We ran r2SCAN+rVV10 on rhombohedral Ag3ThBr8 [R-3m] and found that its minimum Ag–Br interatomic distance is 2.69 Å and its minimum Th–Br interatomic distance is 2.85 Å.

When Cs2LiCu3F12 [R-3m] is calculated with r2SCAN shifted to the HSE06 gap, the n_⊥c (λ = 589 nm) is 1.89 and the index of refraction for c-polarized light (589 nm) is 1.77.

When pyrochlore Ca2Ir2O7 is calculated with hybrid DFT (HSE06), the calculated E_gap is 0.14 eV.

We ran DFT (r2SCAN) on tetragonal Ta3Ru2 [P4/mmm] and found that its D(E_F) is 0.80 per eV per atom.

When tetragonal ordered Ga0.75Al0.25P [I-42m] is calculated with GW (G0W0 from r2SCAN), the calculated E_gap is 2.46 eV.

We ran r2SCAN+rVV10 shifted to the HSE06 gap on monoclinic K3YBi2Se6 [C2/m] and found that its n_∞ is 2.71, its electronic contribution to the dielectric constant is 7.36, its index of refraction at 589 nm is 3.04, its birefringence Δn at long wavelengths is 0.262, its double refraction for 589 nm light is 0.413 and its photon energy hν at the 1 per micron onset of direct absorption is 2.93 eV.

When orthorhombic Y2FeSi2 [Immm] is calculated with DFT (r2SCAN), the calculated E_gap is 0.00 eV.

We ran DFT (r2SCAN) on hexagonal Nb6FeGa2 [P-62m] and found that its principal component of the electric field gradient at the iron site is 5.95 ×10²¹ V/m², its asymmetry parameter of the electric field gradient at Fe is 0.00, its principal component of the electric field gradient at the gallium site is 5.94 ×10²¹ V/m², its asymmetry parameter of the electric field gradient at Ga is 0.00, its absolute value of eQV_zz/h at the gallium nucleus is 24.5 MHz and its highest-frequency Ga NQR line is 12.3 MHz.

When tetragonal NaLiUF6 [P4_2nm] is calculated with r2SCAN+U, the ⟨V_Bader⟩(Na) is 7.8 Å3, the ⟨V_Bader⟩(Li) is 3.2 Å3, the ⟨V_Bader⟩(U) is 17.5 Å3 and the ⟨V_Bader⟩(F) is 16.5 Å3.

When trigonal Rb3Mn2PdCl9 [P-3m1] is calculated with r2SCAN+U+rVV10 shifted to the HSE06 gap, the n_⊥c (λ = 589 nm) is 2.16 and the index of refraction for c-polarized light (589 nm) is 2.09.

When monoclinic ScHf4Al [C2/m] is calculated with DFT (r2SCAN), the ε_2 at 3 eV excluding the intraband (Drude) term is 13 and the ε_2 at 5 eV excluding the intraband (Drude) term is 6.7.

We ran DFT (r2SCAN) on orthorhombic FeCo4Zn [Cmmm] and found that its m(Fe) is 2.98 Bohr magnetons and its m(Zn) is -0.07 Bohr magnetons.

When cubic ordered In1.5Ga0.5F3 [Fm-3m] is calculated with DFT (r2SCAN), the average In Bader charge is 0.94 e, the average Ga Bader charge is 2.18 e and the average F Bader charge is -0.83 e.

When Zr2Pd4ZnAl [P-3m1] is calculated with DFT (r2SCAN), the abs. cross section per particle volume (small sphere in water, 400–700 nm) is 15 μm²/μm³ and the abs. cross section per particle volume (small sphere in water, 700–1350 nm) is 8.5 μm²/μm³.

We ran r2SCAN+rVV10 on tetragonal Zr(IO3)4 [P4/n] and found that its density ρ is 5.09 g/cc. As measured, it has a density of 5.01 g/cm³ (single crystal, direct density measurement).

When Ba2BiPtO6 [Fm-3m] is calculated with DFT (r2SCAN), the ω_p is 3.26 eV, the rms band velocity at the Fermi level is 3.44 ×10⁵ m/s, the ρ·λ is 20.5 ×10⁻¹⁶ Ω m² and the spin polarization of the current is -10 %.

When monoclinic RbAgHfSeS2 [P2_1/m] is calculated with DFT (r2SCAN), the band gap E_g neglecting spin-orbit coupling (r2SCAN) is 1.26 eV.

When orthorhombic La2In3Bi3 [Pmmm] is calculated with r2SCAN+rVV10, the mean atomic volume is 28.9 Å3/atom.

We ran DFT (r2SCAN) on tetragonal LaNi2 [I4_1/amd] and found that its CIE 1976 lightness is 81, its CIELAB red-green coordinate a* is -1, its CIELAB b* is 3 and its CIELAB chroma C* is 3.

We ran r2SCAN+rVV10 on BaSrRhP [Amm2] and found that its D(E_F) is 0.13 per eV per atom.

We ran r2SCAN+rVV10 shifted to the HSE06 gap on Rb3Mg2I2Br5 [I4/mmm] and found that its photon energy hν at the 1 per micron onset of direct absorption is 4.33 eV, its calculated optical absorption onset relative to E_g is 0.24 eV, its photon energy hν at the 10 per micron onset of direct absorption is 5.84 eV, its coefficient of direct absorption for 589 nm light is 0.00 per μm and its ideal solar cell efficiency for a 0.5 μm thick absorber with direct absorption only is 0.0 %.

When rhombohedral ordered MnFe2Ge0.25Si0.75 [R-3m] is calculated with DFT (r2SCAN), the calculated E_gap is 0.00 eV.

When Am2MoN4 [Fddd] is calculated with DFT (r2SCAN), the N 2p orbital occupancy per atom is 3.9 and the E_F-referenced center of mass of the occupied N 2p partial DOS is -3.33 eV.

When hexagonal pentavanadium trisilicide is calculated with DFT (r2SCAN), the average V Bader charge is 0.82 e and the average Si Bader charge is -1.37 e.

When orthorhombic TlAgPuS3 [Cmcm] is calculated with r2SCAN shifted to the HSE06 gap, the calculated optical absorption onset relative to E_g is 0.40 eV, the photon energy hν at the 10 per micron onset of direct absorption is 1.46 eV, the coefficient of direct absorption for 589 nm light is 21 per μm and the ideal solar cell efficiency for a 0.5 μm thick absorber with direct absorption only is 19.5 %.

When rhombohedral Sr3Ta4O12F2 [R-3m] is calculated with r2SCAN shifted to the HSE06 gap, the n_⊥c (λ = 589 nm) is 2.03 and the index of refraction for c-polarized light (589 nm) is 1.97.

We ran DFT (r2SCAN) on tetragonal TiMnCu4Al2 [P4/mmm] and found that its net magnetization is 0.51 μB per atom.

When monoclinic V2RhPd8 [C2/m] is calculated with DFT (r2SCAN), the m(V) is 1.56 Bohr magnetons and the m(Rh) is -0.59 Bohr magnetons.

When BaCeCl5 [C2/c] is calculated with r2SCAN+U, the saturation magnetisation μ_0M_s is 0.061 T.

We ran DFT (r2SCAN) on cubic ZrNiZnIn [F-43m] and found that its ΔE_f is -0.33 eV/atom.

We ran r2SCAN+rVV10 on triclinic C28H8F10S4 [P-1] and found that its stiffness coefficient c11 is 22.6 GPa, its stiffness coefficient c12 is 11.5 GPa, its stiffness coefficient c13 is 15.2 GPa, its stiffness coefficient c22 is 17.6 GPa, its stiffness coefficient c23 is 11.5 GPa and its stiffness coefficient c33 is 51.0 GPa.

We ran r2SCAN+rVV10 shifted to the HSE06 gap on CsInNpCl6 [P312] and found that its n_⊥c (λ = 589 nm) is 1.93 and its index of refraction for c-polarized light (589 nm) is 1.75.